First-principles data

- alpha-Si3N4 (space group P31c), Ce on Si's site, on the 6c site with 4 N neighbours at a mean 1.74 Å: HSE06 displacement of the Ce atom from the lattice site (charge +2) 2.00 Å